First-principles data

DFT-PBEsol gives Y4TiAl5 in P4/mmm a lowest optical phonon at the zone centre (negative if imaginary) of 71.83 cm⁻¹. r²SCAN+D3(BJ) predicts that ZnCdSn<sub>3</sub>O<sub>8</sub> in Cm (remark: doubtful: the cell and its end members may not have kept one structure) has an energy of mixing from Cd2Sn3O8 and Zn2Sn3O8 in the C2/m structure of 9.873 meV/atom. r²SCAN+rVV10 gives BaAg<sub>2</sub>TiF<sub>8</sub> in P2/m (remark: doubtful) a hole mass (harmonic mean over directions) of 4.061 m_e. rVV10 predicts that PtTiNb2S8 in P3m1 (+2.4% biaxial strain in the (0001) plane, other dimensions held) has a density of states within about 0.4 eV of the Fermi level of 0.471 states/eV per atom, an energy relative to the unstrained cell of 12.86 meV/atom and a mean in-plane stress, positive in tension of 4.052 GPa. HSE06@PBE gives KN<sub>3</sub> (potassium azide) in P4/mmm a computed band gap of 4.8 eV. hybrid DFT (HSE06) gives Y4AsP2Se in P2/m (+0.75% biaxial strain in the (001) plane) a density of states within about 0.2 eV of the Fermi level of 0.199 states/eV per atom, an energy relative to the unstrained cell of 1.325 meV/atom and a mean in-plane stress, positive in tension of 1.223 GPa. In experiments on unstrained Ta2O5 (phase not stated), the band gap is 4.2 eV (300 K). r²SCAN+rVV10 gives Ta<sub>2</sub>O<sub>5</sub> (tantalum pentoxide) in Pmmn (+1.5% strain applied along the [010] axis) a computed band gap of 2.8 eV. hybrid DFT (HSE06) predicts that Zr2TiSiO8 in C222 has a computed smallest direct gap of 4.177 eV. PET-MAD-S 1.6 (machine-learned potential) gives HfMoPt<sub>4</sub> in Pmmm a volume of 16 Å³/atom. RS-DDH predicts that alpha-carbon monoxide (under 0.5 GPa) has a computed band gap of 11.6 eV. DFT-PBEsol gives SrBe2P2 in P-3m1 (remark: without LO-TO splitting) a highest zone-center phonon frequency of 518 cm-1. MACE-MPA-0 (machine-learned potential) gives HfAg in P2<sub>1</sub>/m (remark: without LO-TO splitting) a highest zone-center phonon frequency of 173 cm-1.